Task: estimate the r2SCAN meta-GGA result for hydrogen trapped by the rhodium vacancy in cubic RhAl (rhodium aluminide) in Pm-3m (hydrogen with 1 Rh and 4 Al in its coordination shell).
Answer: shortest H-Rh distance 1.64 Å, shortest H-Al distance 2.10 Å and distance of H from the nearest ideal Rh site (a vacated one) 1.34 Å

Task: estimate the r2SCAN meta-GGA result for H at the grain boundary of a Σ5 (001) twist bicrystal of fcc Rh (interstitial solute, areal density 1.38 nm⁻²).
Answer: shortest H-Rh distance 1.78 Å, Bader charge of the H solute -0.12 e and expansion normal to the boundary, relative to the clean one 0.02 Å